Task: estimate the r2SCAN+U result for CrF6KNi in No. 216.
Answer: computed least direct gap 3.56 eV

Task: estimate the hybrid DFT (HSE06) result for BaLa2Th2O8 in R-3m.
Answer: computed least direct gap 4.63 eV

Task: estimate the hybrid DFT (HSE06) result for tetragonal Rb2TeI6 in P4/mnc.
Answer: computed least direct gap 2.32 eV

Q: What does HSE06+D3 give for spinel zinc aluminum sulfide?
A: The computed least direct gap is 3.49 eV, the density is 3.39 g/cm³ and the energy above competing phases is -55 meV/atom.
Experiment gives it a density of 3.3 g/cm³ (spinel, experimental density).

Q: What does r2SCAN+D4 give for CH3OSCl in No. 14?
A: The computed least direct gap is 2.45 eV.

Q: What does hybrid DFT (HSE06) give for dicesium selenide in No. 225?
A: The computed least direct gap is 3.28 eV.

Q: What does HSEsol give for Ga2S2Se in No. 9?
A: The computed least direct gap is 2.73 eV, the density is 4.20 g/cm³ and the energy above competing phases is 8 meV/atom.

Q: What does DFT (r2SCAN) give for scandium oxysulphide in No. 194?
A: The computed least direct gap is 3.13 eV.

Task: estimate the hybrid DFT (HSE06) result for KNaO2Zn in No. 15.
Answer: computed least direct gap 3.45 eV

Task: estimate the hybrid DFT (HSE06) result for Cs2HgSnTe4 in I-42m.
Answer: computed least direct gap 1.82 eV

Task: estimate the hybrid DFT (HSE06) result for cubic caesium silver bismuth chloride.
Answer: computed least direct gap 3.91 eV, density 4.09 g/cm³ and energy above competing phases -10 meV/atom

Q: What does hybrid DFT (HSE06) give for AlIrTiZn in No. 216?
A: The computed least direct gap is 1.40 eV.

Task: estimate the hybrid DFT (HSE06) result for CsClO4·H2O in No. 5.
Answer: computed least direct gap 7.72 eV

Task: estimate the DFT (r2SCAN) result for FeNa5S4 in No. 11.
Answer: computed least direct gap 1.79 eV

Q: What does HSEsol give for Br2ClHf in No. 38?
A: The computed least direct gap is 1.01 eV, the density is 4.85 g/cm³ and the energy above competing phases is 12 meV/atom.

Task: estimate the hybrid DFT (HSE06) result for Bi2Hf5S13 in No. 12.
Answer: computed least direct gap 1.72 eV

Task: estimate the DFT (r2SCAN) result for K2NiO2 in R-3m.
Answer: computed least direct gap 2.27 eV

Q: What does DFT (r2SCAN) give for P2Se6SnSr in No. 4?
A: The computed least direct gap is 2.38 eV.

Task: estimate the r2SCAN+rVV10 result for As2GeK2 in No. 72.
Answer: computed least direct gap 1.17 eV

Q: What does DFT (r2SCAN) give for BaSrBe4P4 in P4/mmm?
A: The computed least direct gap is 0.50 eV.

Task: estimate the hybrid DFT (HSE06) result for Cs2F6Th in No. 139.
Answer: computed least direct gap 7.50 eV and density 3.35 g/cm³

Task: estimate the PBE0 result for SrSiF6 in Fm-3m.
Answer: computed least direct gap 10.07 eV, density 2.76 g/cm³ and energy above competing phases -75 meV/atom

Task: estimate the r2SCAN+U result for FePO4 in P63.
Answer: computed least direct gap 3.22 eV

Task: estimate the PBE0 result for LuAlF6 in Fm-3m.
Answer: computed least direct gap 10.25 eV, density 4.28 g/cm³ and energy above competing phases -13 meV/atom